Formula  Symmetry  Functional  Remark  Result
tetragonal PdCu2In  P4/mmm, tetragonal  DFT-PBEsol  -  C13 130.1 GPa; C33 168.4 GPa; C44 70.70 GPa; Poisson's ratio (Voigt–Reuss–Hill average) 0.355; polycrystalline longitudinal elastic wave velocity vl 4.565 km s⁻¹; vt (polycrystal) 2.163 km s⁻¹
tetragonal KLi4CuO2Se  P4/mmm, tetragonal  DFT-PBEsol  -  C13 15.51 GPa; C33 132.4 GPa; C44 10.47 GPa; Poisson's ratio (Voigt–Reuss–Hill average) 0.308
tetragonal ordered In0.4Ga0.2Al0.4As  I-4m2, tetragonal  DFT-PBEsol  -  C13 49.26 GPa; C33 93.99 GPa; C44 43.84 GPa; Poisson's ratio (Voigt–Reuss–Hill average) 0.276; empirically predicted hardness HV 5.123 GPa; polycrystalline longitudinal elastic wave velocity vl 4.745 km s⁻¹
tetragonal Ir2InGe  P4/mmm, tetragonal  hybrid DFT (HSE06)  -  C13 140.7 GPa; C33 349.3 GPa; C44 19.45 GPa; Poisson's ratio (Voigt–Reuss–Hill average) 0.394; polycrystalline longitudinal elastic wave velocity vl 4.277 km s⁻¹; vt (polycrystal) 1.790 km s⁻¹
hexagonal BaCuSn  P-6m2, hexagonal  hybrid DFT (HSE06)  -  C13 18.89 GPa; C33 64.06 GPa; C44 18.09 GPa; Poisson's ratio (Voigt–Reuss–Hill average) 0.355; polycrystalline longitudinal elastic wave velocity vl 3.152 km s⁻¹; vt (polycrystal) 1.494 km s⁻¹
tetragonal HfRh2Cu  P4/mmm, tetragonal  DFT (LDA)  -  C13 198.8 GPa; C33 317.7 GPa; C44 126.1 GPa; Poisson's ratio (Voigt–Reuss–Hill average) 0.313; polycrystalline longitudinal elastic wave velocity vl 5.234 km s⁻¹; vt (polycrystal) 2.729 km s⁻¹
hexagonal BaCd2  P6/mmm, hexagonal  hybrid DFT (HSE06)  doubtful: it relaxed to a cell whose proportions differ from the given one's by over 8%  C13 18.72 GPa; C33 19.18 GPa; C44 6.73 GPa; Poisson's ratio (Voigt–Reuss–Hill average) 0.343; polycrystalline longitudinal elastic wave velocity vl 2.404 km s⁻¹; vt (polycrystal) 1.175 km s⁻¹
rhombohedral HfSn2S6  R-3, rhombohedral  HSE06+D3(BJ)  -  C13 14.58 GPa; C33 41.89 GPa; C44 12.65 GPa; Poisson's ratio (Voigt–Reuss–Hill average) 0.248
tetragonal NiCu2In  P4/mmm, tetragonal  DFT-PBEsol  -  C13 121.1 GPa; C33 190.5 GPa; C44 69.63 GPa; Poisson's ratio (Voigt–Reuss–Hill average) 0.346; polycrystalline longitudinal elastic wave velocity vl 4.772 km s⁻¹; vt (polycrystal) 2.314 km s⁻¹
rhombohedral YTlSTe  R3m, rhombohedral  hybrid DFT (HSE06)  -  C13 13.21 GPa; C33 39.29 GPa; C44 8.63 GPa; Poisson's ratio (Voigt–Reuss–Hill average) 0.279; polycrystalline longitudinal elastic wave velocity vl 2.796 km s⁻¹; vt (polycrystal) 1.547 km s⁻¹
tetragonal Cs2SiCl4Br2  I4/mmm, tetragonal  DFT (LDA)  -  C13 14.21 GPa; C33 23.55 GPa; C44 12.13 GPa; Poisson's ratio (Voigt–Reuss–Hill average) 0.282; polycrystalline longitudinal elastic wave velocity vl 2.828 km s⁻¹; vt (polycrystal) 1.558 km s⁻¹
tetragonal TiSi3C4  P-4m2, tetragonal  DFT-PBEsol  -  C13 138.3 GPa; C33 342.9 GPa; C44 74.86 GPa; Poisson's ratio (Voigt–Reuss–Hill average) 0.299; polycrystalline longitudinal elastic wave velocity vl 9.854 km s⁻¹; vt (polycrystal) 5.272 km s⁻¹
VSnS2Se2  P-3m1  rVV10  -  C13 18.63 GPa; C33 37.91 GPa; C44 11.26 GPa; largest atomic spin magnetic moment 1.211 Bohr magnetons; Poisson's ratio (Voigt–Reuss–Hill average) 0.279
HgCd2S2Se  I-4m2  DFT (r2SCAN)  -  C13 51.05 GPa; C33 67.15 GPa; C44 23.07 GPa; Poisson's ratio (Voigt–Reuss–Hill average) 0.374; polycrystalline longitudinal elastic wave velocity vl 3.638 km s⁻¹; vt (polycrystal) 1.630 km s⁻¹
rhombohedral CoPtH6  R-3, rhombohedral  hybrid DFT (HSE06)  -  C13 31.13 GPa; C33 109.7 GPa; C44 31.31 GPa; largest atomic spin magnetic moment 1.019 Bohr magnetons; Poisson's ratio (Voigt–Reuss–Hill average) 0.222; polycrystalline longitudinal elastic wave velocity vl 3.536 km s⁻¹
rhombohedral Hf2InO  R3m, rhombohedral  DFT-PBEsol  -  C13 131.6 GPa; C33 203.7 GPa; C44 43.69 GPa; direction-averaged ωp 3.116 eV; Drude ħω_p (ab-plane component) 2.956 eV; free-carrier plasma energy in the c direction 3.413 eV
SrAgO2  P4/mmm  DFT-PBEsol  -  C13 29.28 GPa; C33 138.3 GPa; C44 27.54 GPa; Poisson's ratio (Voigt–Reuss–Hill average) 0.286; polycrystalline longitudinal elastic wave velocity vl 5.214 km s⁻¹; vt (polycrystal) 2.853 km s⁻¹
tetragonal RbKZnO2  I4mm, tetragonal  DFT-PBEsol  -  C13 23.76 GPa; C33 80.77 GPa; C44 9.04 GPa; Poisson's ratio (Voigt–Reuss–Hill average) 0.313; polycrystalline longitudinal elastic wave velocity vl 3.735 km s⁻¹; vt (polycrystal) 1.948 km s⁻¹
trigonal KIrTe2  P-3m1, trigonal  optB88-vdW  -  C13 30.04 GPa; C33 64.70 GPa; C44 27.42 GPa; Poisson's ratio (Voigt–Reuss–Hill average) 0.262; polycrystalline longitudinal elastic wave velocity vl 3.551 km s⁻¹; vt (polycrystal) 2.016 km s⁻¹
tetragonal Ba2MnZn2Sb2O2  I4/mmm, tetragonal  DFT-PBEsol  -  C13 38.74 GPa; C33 66.39 GPa; C44 33.79 GPa; largest atomic spin magnetic moment 4.059 Bohr magnetons; Poisson's ratio (Voigt–Reuss–Hill average) 0.276; polycrystalline longitudinal elastic wave velocity vl 3.976 km s⁻¹
Al4PAs2Sb  I-4  DFT (r2SCAN)  -  C13 53.74 GPa; C33 112.0 GPa; C44 55.11 GPa; Poisson's ratio (Voigt–Reuss–Hill average) 0.255; empirically predicted hardness HV 6.477 GPa; polycrystalline longitudinal elastic wave velocity vl 6.030 km s⁻¹
ZrTa  P4/nmm  SOGGA  -  C13 104.9 GPa; C33 164.0 GPa; C44 55.88 GPa; Poisson's ratio (Voigt–Reuss–Hill average) 0.330; polycrystalline longitudinal elastic wave velocity vl 4.154 km s⁻¹; vt (polycrystal) 2.094 km s⁻¹
tetragonal MoAu2Ag  P4/mmm, tetragonal  DFT-PBEsol  -  C13 162.6 GPa; C33 220.2 GPa; C44 67.89 GPa; direction-averaged ωp 5.844 eV; Drude ħω_p (ab-plane component) 6.427 eV; free-carrier plasma energy in the c direction 4.454 eV
tetragonal Mg2AgInS4  I-42m, tetragonal  DFT-PBEsol  -  C13 52.97 GPa; C33 68.93 GPa; C44 24.39 GPa; Poisson's ratio (Voigt–Reuss–Hill average) 0.372; polycrystalline longitudinal elastic wave velocity vl 4.787 km s⁻¹; vt (polycrystal) 2.160 km s⁻¹